Crystal; System; Functional; Remark; Result
rutile GeO2 (P42/mnm) with Mo/(Mo+Ge) = 2.08% (7.5×10²⁰ cm⁻³); neutral dopants on a regular lattice, r2SCAN cell of the dopant-free crystal, SOC off; LAK on r2SCAN geometries; not checked against measurements; "calculated mean energy of the third-lowest majority-spin in-gap impurity band relative to the VBM 2.83 eV; calculated bottom of the third-lowest majority-spin impurity band in the gap (above the valence band edge) 2.82 eV; calculated top of the third-lowest majority-spin impurity band in the gap (above the valence band edge) 2.83 eV; band filling of the third-lowest majority-spin defect band in the gap 0.0 %; share on Mo of the third-lowest majority-spin impurity band in the gap 77 %; share on Mo's neighbors of the third-lowest majority-spin impurity band in the gap 19 %"
Re-substituted ZnO (P63mc, Zn-site dopant fraction 2.78%, dopant concentration 1.2×10²¹ cm⁻³); q = 0 dopants in a periodic supercell, undoped-host r2SCAN lattice parameters, 1 site symmetry, scalar-relativistic; HSE06 on r2SCAN geometries; "not checked against measurements; another form is close in energy, and other methods may prefer it"; "calculated mean energy of the third-lowest majority-spin in-gap impurity band relative to the VBM 1.63 eV; calculated bottom of the third-lowest majority-spin impurity band in the gap (above the valence band edge) 1.43 eV; calculated top of the third-lowest majority-spin impurity band in the gap (above the valence band edge) 1.71 eV; band filling of the third-lowest majority-spin defect band in the gap 100 %; share on Re of the third-lowest majority-spin impurity band in the gap 46 %; share on Re's neighbors of the third-lowest majority-spin impurity band in the gap 22 %"